DFT results

Within PBEsol, CaPd₃ZnAl (P2/m, no. 10) is found to have a ΔE_f of -0.71 eV atom⁻¹.